First-principles data

We ran transition-state theory on optB88-vdW//r2SCAN+rVV10 on the reaction Mo(NMe2)4 → Mo(NMe2)3* + NMe2* (Mo(NMe2)4 = tetrakis(dimethylamido)molybdenum) at a full inhibitor layer of aniline (bound by aniline → C6H6N* + ½ H2; 2.7 per nm²), less one molecule per cell, on bare W(110) (1.48 nm² cell, gas at 10 Pa) (remark: not checked against measurements; a higher saddle may lie on the way; its electronic state is in doubt; with estimated vibrations) and found that its common logarithm of the forward reaction rate coefficient (per second, from the adsorbed state) at 250 °C is -6.4. When the reaction AlHMe2 → AlMe2* + H* (AlHMe2 = hydridodimethylaluminium) at a full inhibitor layer of aniline (bound by aniline → C6H6N* + ½ H2; 5.4 per nm²) on bare Cu(111) (1.48 nm² cell, gas at 10 Pa) is calculated with transition-state theory on r2SCAN+rVV10 (remark: not checked against measurements; a lower path may exist; an inhibitor lifts off the surface, over an unknown barrier; from a constrained structure, not a true saddle; includes a rearrangement of the surface; other bonds change too; the inhibitors move aside, over an unknown barrier; the top may be a constrained point on the way into the layer; with estimated vibrations), the log10 of the back-reaction rate constant in s⁻¹ at 250 °C is 5.5. We ran r2SCAN+rVV10 on the reaction LaCp3 → La(C5H5)2* + C5H5* (LaCp3 = tris(cyclopentadienyl)lanthanum) at a full inhibitor layer of butanethiol (bound by BuSH → C4H9S* + ½ H2; 5.6 per nm²) on bare TiN(100) slab (1.78 nm² supercell) (remark: not checked against measurements; a surface atom is drawn up, over an unknown barrier; its electronic state is in doubt; the inhibitors move aside, over an unknown barrier; the reference layer relaxed to a lower form; the top may be a constrained point on the way into the layer) and found that its apparent activation energy relative to the separated reactants is 8.17 eV and its inhibitor-induced shift in transition-state energy (inhibited minus uninhibited surface, each at its best site) is 8.94 eV. When tris(cyclopentadienyl)lanthanum adsorbed on a full inhibitor layer of aniline (bound by aniline + OH* → C6H6N* + H2O; 4.2 per nm²), less one molecule per cell, on amorphous HfO2 with 6.7 OH per nm² (1.19 nm² cell) is calculated with r2SCAN+rVV10 (remark: one patch of a glass that a learned potential made), the closest La···C contact, La of the molecule to C of an inhibitor is 3.06 Å, the height of the precursor La atom above the topmost heavy atom of the undisturbed layer is 0.4 Å and the q_Bader of the adsorbed molecule is -0.01 e. We ran HSE06-D3(BJ)//r2SCAN+rVV10 on dicarbonyl(cyclopentadienyl)(ethyl)ruthenium adsorbed on a full inhibitor layer of bis(dimethylamino)dimethylsilane (bound by SiMe2(NMe2)2 + H* → SiC4H12N* + C2H7N; 2.1 per nm²), less one molecule per cell, on a-SiO2 with an OH site density of 4.1 sites/nm² (1.45 nm² supercell) (remark: not checked against measurements; one patch of a glass that a learned potential made; the reference layer relaxed to a lower form; the slab has a lower form) and found that its non-dissociative adsorption energy (negative if bound) is -0.83 eV. When the reaction [C5H6O2]H* + CoCp2 → [C5H6O2]Co(C5H5)* + CpH (CoCp2 = bis(cyclopentadienyl)cobalt) at a full inhibitor layer of acetylacetone (enol) (bound by Hacac → C5H7O2* + ½ H2; 2.5 per nm²) on clean Ru(0001) (1.57 nm² supercell) is calculated with r2SCAN+rVV10, the transition-state H–C distance (reacting atoms) is 1.34 Å, the transition-state Co–O distance (reacting atoms) is 1.98 Å, the transition-state O–H distance (reacting atoms) is 1.28 Å, the reacting cobalt–carbon distance at the transition state, shortest of 5 is 2.10 Å and the largest of 5 reacting Co–C interatomic distances at the saddle point is 3.13 Å.